{"formula": "FrNa2LiCu2P2", "sg": "C2/m", "xc": "DFT (r2SCAN)", "strong optical absorption onset E_onset at 10 μm⁻¹ [eV]": 1.570, "reflectance at 589 nm [%]": 28.61, "n(589 nm)": 3.000, "extinction coefficient k at 589 nm": 0.899, "n(193 nm)": 1.204, "extinction coefficient k at 193 nm": 1.336}
{"formula": "PtAgKF6", "sg": "P312, no. 149", "case": "-1% biaxial strain in the (0001) plane", "xc": "DFT (PBEsol)", "strong optical absorption onset E_onset at 10 μm⁻¹ [eV]": 2.071, "reflectance at 589 nm [%]": 14.33, "n(589 nm)": 2.000, "extinction coefficient k at 589 nm": 0.581, "n(193 nm)": 2.233, "extinction coefficient k at 193 nm": 0.068}
{"formula": "Cu2ZnGeS4", "sg": "Ama2", "case": "-1% biaxial strain in the (001) plane", "xc": "DFT (PBEsol)", "strong optical absorption onset E_onset at 10 μm⁻¹ [eV]": 1.351, "reflectance at 589 nm [%]": 28.82, "n(589 nm)": 3.062, "extinction coefficient k at 589 nm": 0.842, "n(193 nm)": 2.298, "extinction coefficient k at 193 nm": 2.112, "measured": "unstrained Cu2ZnGeS4 (phase not stated): refractive index 2.65 (at 886 nm, at photon energy 1.4 eV)"}
{"formula": "AgLi2F3", "sg": "P-3m1, no. 164", "xc": "DFT (r2SCAN)", "strong optical absorption onset E_onset at 10 μm⁻¹ [eV]": 4.281, "reflectance at 589 nm [%]": 7.136, "n(589 nm)": 1.729, "extinction coefficient k at 589 nm": 0.000, "n(193 nm)": 1.594, "extinction coefficient k at 193 nm": 0.660}
{"formula": "HIrS2", "sg": "Pmn21, no. 31", "xc": "HSE06+D3(BJ)", "strong optical absorption onset E_onset at 10 μm⁻¹ [eV]": 2.165, "n(193 nm)": 1.967, "extinction coefficient k at 193 nm": 1.462}
{"formula": "BiAsO4", "sg": "I41/amd, no. 141", "case": "on the lattice of BiTaO4", "xc": "DFT (PBEsol)", "strong optical absorption onset E_onset at 10 μm⁻¹ [eV]": 3.074, "reflectance at 589 nm [%]": 18.71, "n(589 nm)": 2.524, "extinction coefficient k at 589 nm": 0.000, "n(193 nm)": 2.022, "extinction coefficient k at 193 nm": 1.140, "measured": "unstrained BiAsO4 (tetrarooseveltite, scheelite type, I41/a): refractive index 2.2 (at 589 nm, mean index)"}
{"formula": "Se", "sg": "Cmcm, no. 63", "xc": "HSE06+D3", "strong optical absorption onset E_onset at 10 μm⁻¹ [eV]": 2.011, "reflectance at 589 nm [%]": 33.38, "n(589 nm)": 3.609, "extinction coefficient k at 589 nm": 0.653, "n(193 nm)": 1.751, "extinction coefficient k at 193 nm": 0.565, "measured": "Se (amorphous, glassy): refractive index 2.77 (at 640 nm)"}
{"formula": "TlK2PO4", "sg": "Imm2, no. 44", "xc": "QSGW", "strong optical absorption onset E_onset at 10 μm⁻¹ [eV]": 7.327, "reflectance at 589 nm [%]": 5.877, "n(589 nm)": 1.640, "extinction coefficient k at 589 nm": 0.000, "n(193 nm)": 1.885, "extinction coefficient k at 193 nm": 0.000}